PBEsol + Landauer transport predicts that the Σ41 (443)[1-10] symmetric tilt grain boundary in fcc Ir (remark: the same calculation in r2SCAN missed its lab check; a lower structure may exist) has a specific resistance of 0.505 fΩ m², a mean electron reflection probability of 49.3 % and a Landauer conductance per area of 0.9770 ×10¹⁵ S/m².